| Formula | Symmetry | System | Method | Remark | Result |
|---|---|---|---|---|---|
| vanadium–krypton neutral-atom pair in isolation | - | lowest electronic state found, head-on collision, vs. center-of-mass energy | scalar-relativistic r²SCAN | not checked against measurements | classical turning point at 1000 eV 0.558 angstrom; classical turning point at 3000 eV 0.3872 angstrom |
| 2H-MoS2 | P63/mmc | Sr on Mo's site | DD-RSH-CAM | a further charge may be stable; a lower state may be missing; the carriers may be the host's own | lowest stable defect charge state -2 e |
| (101)-oriented α-cristobalite SiO2 with a single-silanol surface concentration of 4.9 × 10¹⁴ cm⁻² | - | C atom (in a molecule with no bond to the surface; bonded to 3 F and C; one of 2 alike) of intact adsorbed hexafluoroacetylacetone (enol), at a coverage of 0.61/nm² | HSE06 ΔSCF on r²SCAN+rVV10 geometries | not checked against measurements | chemical shift of the carbon 1s binding energy relative to carbon bound to 3 F and C in Hhfac vapour, with its heavy neighbours 1.32, 1.34, 1.35 and 1.54 Å away 0.03 eV |
| amorphous InGaZnO4 cooled from the melt at 3 K/ps | - | In atom (bonded to 5 O; 2.33 Å from the defect) at an O vacancy holding two H (charge +2; as one H on metal and a hydroxyl; the missing O was bonded to 3 Ga; nearest metals Ga at 1.6 Å, Ga at 2.1 Å, Ga at 2.7 Å, Ga at 2.9 Å and In at 3.4 Å) | r2SCAN | not checked against measurements; a learned potential made the glass; includes a lasting rearrangement of the glass; without the cell's charged background, about 0.2 eV higher per unit of positive charge; with the core hole its sign may differ | initial-state chemical shift of the In 1s binding energy from its mean in the defect-free film 0.06 eV; ΔEB(In 1s, initial state) with respect to the same site in the defect-free cell 0.56 eV |